Calculated properties

With DFT (PBEsol), we obtain for Sc substituting for Y (site 2 of 2) in Y3GeTe2 (C2/m) (1 in 18) a substitution energy of 0.53 eV.
Calculations on hexagonal Ti₂Co₃Si (P6₃/mmc, No. 194) with DFT (r2SCAN) yield a lattice constant a of 4.785 Å and a lattice constant c of 7.294 Å.
With r2SCAN+rVV10, we obtain for hexagonal GaB₅N₆ (P6̄2m, No. 189) (remark: doubtful) a hole mass (harmonic mean over directions) of 0.970 m_e.
With vdW-DF3-opt1, we obtain for the (110) tetragonal Ca₃ZrPd₄ surface (P4/mmm, No. 123) (12.0 Å thick film) (remark: doubtful) a density of states within about 0.2 eV of the Fermi level of 0.545 states/eV per atom.